Simulation summary

According to PBEsol, mitrofanovite Pt3Te4 (space group R-3m, no. 166) has a density of electronic states g(E) within roughly 0.2 eV on either side of the Fermi level of 0.323 states/eV per atom.
At the HSE06 level, Ca2Sc3O6 (space group C2/m, no. 12) shows a theoretical VBM–CBM gap of 0.00 eV.
At the Stillinger-Weber (force field) level, Hg2SSe (space group P3m1, no. 156) shows a mean atomic volume of 26.6 Å³/atom.
At the PET-MAD-S 1.6 (machine-learned potential) level, V2Nb2C3 (space group C2/m, no. 12) shows a mean atomic volume of 11.3 Å³/atom.
At the LDA level, Mn2Al3Ga3 (space group C222, no. 21) shows a density of electronic states g(E) within roughly 0.2 eV on either side of the Fermi level of 0.467 states/eV per atom, a spin polarisation near the Fermi level of 4.31 % and a highest spin moment of any atom of 1.713 μ_B.
According to PBEsol, Cd5Hg2Se7 (space group R3m, no. 160) has a mean atomic volume of 28.5 Å³/atom.
According to HSE06, Zr2Cu2GeSiSb2 (space group P-4m2, no. 115) has a theoretical VBM–CBM gap of 0.00 eV.
At the PBEsol level, Sc6IrCo5 (space group Cmmm, no. 65) shows a heat of formation of -0.47 eV atom⁻¹.